Ca1 Ir1 Mg2(110) [Cmcm], 11.7 Å film
functional: PBEsol
remark: doubtful
D(E) averaged from about 0.2 eV below to about 0.2 eV above E$_F$: 0.528 states/eV per atom

Cs2 F6 Fe1 [P-3m1]
functional: PBEsol
D(E) averaged from about 0.2 eV below to about 0.2 eV above E$_F$: 0.612 states/eV per atom
degree of spin polarisation around E$_F$: 95.80 %
highest spin magnetic moment among all atomic sites: 3.166 Bohr magnetons

NbFeGe [Pnma], (010) surface, 5.7 Å film
functional: HSE12s
D(E) averaged from about 0.2 eV below to about 0.2 eV above E$_F$: 0.661 states/eV per atom

Ge1 Ni1 Ta1(100) [Pnma], 9.3 Å film
functional: r2SCAN
D(E) averaged from about 0.2 eV below to about 0.2 eV above E$_F$: 0.872 states/eV per atom